DFT results

As1 Co1 Mn1 Rh1(211) surface in F-43m, #216
functional: r2SCAN
surface energy: 1.51 J/m2

AuInTe2 in P42/mbc
functional: r²SCAN+rVV10
density: 7.77 g/cm³
energy above competing phases: 75 meV/atom
cohesive energy: 3.07 eV/atom

Co2 Fe3 in I4/mmm, #139
functional: r2SCAN
shear modulus: 107 GPa
Young's modulus: 272 GPa

F6 Sr1 Ti1 in P4_2/mcm, #132
functional: r2SCAN
magnetic moment: 0.00 μB/atom